V_N–C_B pair in isolated 1L h-BN | rev-vdW-DF2 (remark: an unsure charge correction; such values missed their lab check) | trap level Et − Ev (−/2−): 5.22 eV | (-1/-2) transition level referenced to vacuum: -0.76 eV
cubic diamond (C), hydrogen interstitial (H_i), lowest formation energy configuration for each q | DD-r2SCAN | trap level Et − Ev (+/0): 1.58 eV | pressure dependence of the (+1/0) level above EV, d(ET − EV)/dP: 8 meV/GPa | pressure coefficient of EC − ε(+1/0): -2 meV/GPa
w-AlN, germanium incorporated on the aluminum sublattice (Ge_Al), N↑ − N↓ equivalent to 0 μB at q = +1 and 1 μB at q = 0 | HSE (remark: one charge is never the lowest (negative U)) | trap level Et − Ev (+/0): 5.24 eV | trap depth Ec − Et (+/0): 0.35 eV
In_Sn in free-standing puckered monolayer SnSe | rev-vdW-DF2 (remark: such values missed their lab check) | trap level Et − Ev (+/−): 0.29 eV | trap depth Ec − Et (+/−): 0.72 eV | (+1/-1) transition level referenced to vacuum: -4.24 eV
ZnInGaO4 in R3m, No. 160, rhenium incorporated on the gallium sublattice (Re_Ga) | DD-RSH-CAM (remark: spin-orbit coupling matters here, and is left out; less sure for a partly filled d or f shell; the host's gap may be too wide) | trap level Et − Ev (+/0): 3.73 eV | trap depth Ec − Et (+/0): 0.73 eV
an adatom of Bi on free-standing monolayer 1T-ZrSe2 | HSE (remark: such values missed their lab check) | trap level Et − Ev (2+/+): 0.33 eV | trap depth Ec − Et (2+/+): 0.88 eV | (+2/+1) transition level referenced to vacuum: -5.85 eV | trap level Et − Ev (+/0): 0.90 eV | trap depth Ec − Et (+/0): 0.30 eV | (+1/0) transition level referenced to vacuum: -5.28 eV
ordered Hf0.5Zr0.5O2 in Cmmm, No. 65, tantalum incorporated on the zirconium sublattice (Ta_Zr) | r2SCAN with HSE06 band edges (remark: spin-orbit coupling matters here, and is left out; less sure for a partly filled d or f shell; the host's gap may be too narrow; this method missed its lab check) | trap level Et − Ev (+/0): 4.44 eV | trap depth Ec − Et (+/0): 0.85 eV
Cu2O in Pn-3m, As on Cu's site | HSE (remark: spin-orbit coupling matters here, and is left out; a charge may not be stable) | trap level Et − Ev (−/2−): 1.80 eV | trap depth Ec − Et (−/2−): 0.23 eV
alpha-Al2O3 in R-3c, No. 167, beryllium incorporated on the aluminum sublattice (Be_Al), lowest formation energy configuration for each q | HSE (remark: not checked against measurements) | trap level Et − Ev (+/0): 0.83 eV | pressure dependence of the (+1/0) level above EV, d(ET − EV)/dP: -8 meV/GPa | pressure coefficient of EC − ε(+1/0): 59 meV/GPa
MgO in Fm-3m, As on O's site | HSE (remark: a charge may not be stable; the host's gap may be too narrow; not checked against measurements) | trap level Et − Ev (4+/3+): 0.97 eV | trap depth Ec − Et (4+/3+): 5.57 eV
ordered inverse spinel Zn2SnO4 in P4122, No. 91, chlorine interstitial (Cl_i) | r2SCAN with HSE06 band edges (remark: a lower state may be missing; the host's gap may be too narrow) | trap level Et − Ev (+/−): 2.72 eV | trap depth Ec − Et (+/−): 0.55 eV
4H-SiC, carbon divacancy (v_C–v_C), at the h site of C and the k site of C, spin moment 0 μB in charge state +2 and 1 μB in charge state +1 | HISS (remark: this method missed its lab check) | trap level Et − Ev (2+/+): 1.60 eV | trap depth Ec − Et (2+/+): 2.08 eV
beta-Ga2O3, carbon interstitial (C_i), N↑ − N↓ equivalent to 0 μB at q = +4 and 1 μB at q = +3 | HISS (remark: one charge is never the lowest (negative U); this method missed its lab check) | trap level Et − Ev (4+/3+): 3.38 eV | trap depth Ec − Et (4+/3+): 2.01 eV
zircon (ZrSiO4), gadolinium incorporated on the zirconium sublattice (Gd_Zr) | DD-RSH-CAM (remark: a lower state may be missing; a charge may not be stable; this method missed its lab check; 4f levels left out) | trap level Et − Ev (0/−): 1.41 eV | trap depth Ec − Et (0/−): 6.57 eV
wurtzite CdS in P63mc, B on Cd's site | r2SCAN+rVV10 with HSE06 band edges + a hydrogenic model with r2SCAN's band mass (remark: this method missed its lab check) | trap level Et − Ev (+/0): 2.20 eV | trap depth Ec − Et (+/0): 0.03 eV
2H-MoSe2 in P63/mmc, No. 194, arsenic incorporated on the molybdenum sublattice (As_Mo) | DD-RSH-CAM (remark: not converged with the cell's size; a charge may not be stable; this method missed its lab check) | trap level Et − Ev (+/0): 0.06 eV | trap depth Ec − Et (+/0): 1.33 eV
Ta3N5 in Cmcm, No. 63, copper interstitial (Cu_i) | G0W0 from r2SCAN + r2SCAN relaxation energies (remark: a lower state may be missing; less sure for a partly filled d or f shell; not converged with the cell's size; not checked against measurements) | trap level Et − Ev (3+/2+): 0.14 eV | trap level Et − Ev (2+/+): 0.32 eV
monoclinic HfO2 in P21/c, No. 14, ruthenium interstitial (Ru_i), total magnetic moment 0 μB for q = 0 and 1 μB for q = -1, metastable configuration at q = 0 | HSE (remark: one charge is never the lowest (negative U)) | trap level Et − Ev (0/−): 4.46 eV | trap depth Ec − Et (0/−): 1.26 eV
alpha-Si3N4, platinum interstitial (Pt_i) | DD-RSH-CAM (remark: a lower state may be missing; spin-orbit coupling matters here, and is left out; less sure for a partly filled d or f shell; the carriers may be the host's own; a charge may not be stable; this method missed its lab check) | trap level Et − Ev (2−/4−): 6.74 eV | trap depth Ec − Et (2−/4−): 0.51 eV
bixbyite Sc2O3, chromium interstitial (Cr_i) | r2SCAN with HSE06 band edges (remark: a lower state may be missing; less sure for a partly filled d or f shell; an unsure finite-size correction; the carriers may be the host's own; a charge may not be stable; the host's gap may be too narrow) | trap level Et − Ev (4+/3+): 0.42 eV | trap depth Ec − Et (4+/3+): 5.27 eV
sphalerite (ZnS), hydrogen-vacancy pair (H_i–v_S), lowest formation energy configuration for each q | DD-r2SCAN (remark: the pair may not be bound; not checked against measurements) | trap level Et − Ev (3+/+): 0.45 eV | pressure dependence of the (+3/+1) level above EV, d(ET − EV)/dP: -108 meV/GPa | pressure coefficient of EC − ε(+3/+1): 169 meV/GPa
alpha-quartz SiO2, tellurium incorporated on the oxygen sublattice (Te_O), total magnetic moment 2 μB for q = +2 and 1 μB for q = +1, metastable configuration at q = +1 | HSE | trap level Et − Ev (2+/+): 2.38 eV | trap depth Ec − Et (2+/+): 5.45 eV
In3AlAs4 in P-43m, Cu on Al's site, an ordered alloy | r2SCAN+rVV10 with HSE06 band edges (remark: spin-orbit coupling matters here, and is left out; less sure for a partly filled d or f shell; this method missed its lab check) | trap level Et − Ev (0/−): 0.21 eV | trap depth Ec − Et (0/−): 0.83 eV | trap level Et − Ev (−/2−): 0.71 eV | trap depth Ec − Et (−/2−): 0.32 eV
Ti_Hf in free-standing monolayer 1T-HfS2 | dielectric-dependent range-separated hybrid r2SCAN (remark: the defect holds the carrier little better than the perfect sheet does; no stable state was found at the charge between them; such values missed their lab check) | trap level Et − Ev (2+/0): 0.21 eV | trap depth Ec − Et (2+/0): 2.84 eV | (+2/0) transition level referenced to vacuum: -7.28 eV
rutile GeO2 in P42/mnm, No. 136, molybdenum incorporated on the germanium sublattice (Mo_Ge) | HSE (remark: less sure for a partly filled d or f shell; a charge may not be stable; the host's gap may be too narrow) | trap level Et − Ev (0/−): 3.71 eV | trap depth Ec − Et (0/−): 0.10 eV
sinoite (Si2ON2), lithium incorporated on the silicon sublattice (Li_Si) | HSE (remark: the host's gap may be too narrow) | trap level Et − Ev (3+/+): 0.75 eV | trap depth Ec − Et (3+/+): 5.84 eV | trap level Et − Ev (+/−): 1.67 eV | trap depth Ec − Et (+/−): 4.93 eV | trap level Et − Ev (−/2−): 2.29 eV | trap depth Ec − Et (−/2−): 4.31 eV
rutile MgF2 in P42/mnm, No. 136, chlorine interstitial (Cl_i) | G0W0 from r2SCAN + r2SCAN relaxation energies (remark: a lower state may be missing; the host's gap may be too narrow; not converged with the cell's size; not checked against measurements) | trap level Et − Ev (+/−): 4.73 eV
ordered Sc0.125Al0.875N in Cm, No. 8, tantalum incorporated on the scandium sublattice (Ta_Sc), ordered alloy | DD-RSH-CAM (remark: spin-orbit coupling matters here, and is left out; less sure for a partly filled d or f shell) | trap level Et − Ev (2+/+): 4.15 eV | trap depth Ec − Et (2+/+): 1.86 eV | trap level Et − Ev (+/0): 4.77 eV | trap depth Ec − Et (+/0): 1.24 eV | trap level Et − Ev (0/−): 5.73 eV | trap depth Ec − Et (0/−): 0.28 eV
ZnTe in F-43m, No. 216, gold incorporated on the zinc sublattice (Au_Zn) | HSE (remark: spin-orbit coupling matters here, and is left out; may be too deep; less sure for a partly filled d or f shell) | trap level Et − Ev (0/−): 0.42 eV | trap depth Ec − Et (0/−): 1.91 eV; vs measured: ZnTe (F-43m): defect level above the valence band = 277 meV (for Au, acceptor)
3R-MoS2 in R3m, No. 160, niobium incorporated on the molybdenum sublattice (Nb_Mo) | DD-RSH-CAM + a hydrogenic model with r2SCAN's band mass (remark: less sure for a partly filled d or f shell; this method missed its lab check) | trap level Et − Ev (0/−): 0.08 eV | trap depth Ec − Et (0/−): 1.30 eV
zinc-blende InP in F-43m, No. 216, arsenic incorporated on the indium sublattice (As_In) | r2SCAN+rVV10 with HSE06 band edges | trap level Et − Ev (2+/+): 0.47 eV | trap depth Ec − Et (2+/+): 0.95 eV | trap level Et − Ev (+/0): 0.85 eV | trap depth Ec − Et (+/0): 0.57 eV
free-standing 2H-WS2 monolayer with Si at the S site | r2SCAN+rVV10 (remark: such values missed their lab check) | trap level Et − Ev (−/2−): 2.50 eV | trap depth Ec − Et (−/2−): -0.52 eV | (-1/-2) transition level referenced to vacuum: -3.46 eV